r²SCAN gives an O atom (bonded to 2 In and 1 Ga; 3.50 Å from the defect) at an O vacancy (charge 0; the missing O was bonded to 1 In and 2 Ga; nearest metals Ga at 1.5 Å, Ga at 1.7 Å, In at 2.2 Å, Ga at 3.5 Å and Ga at 3.6 Å) in amorphous indium-gallium oxide (1:5 In:Ga) (remark: such values missed their lab check; a learned potential made the glass) a C_Q(¹⁷O) of 6.01 MHz and a ηQ of 0.27.